DFT results

AgBiSCl2 (Cmcm) was studied in PBE+D3(BJ), where its energy of formation equals -0.73 eV/atom.
TiPtSSe3 (P3m1) was studied in r²SCAN+D3(BJ), where its energy of formation equals -0.92 eV/atom.
Within SevenNet-l3i5 (machine-learned potential), TiMoCo4 (P-6m2) is found to have an energy of formation of -0.22 eV/atom.
TaW3CN3 (P3m1) was studied in DFT-r2SCAN (remark: doubtful: it includes the strain energy of another functional's geometry), where its energy of formation equals -0.44 eV/atom.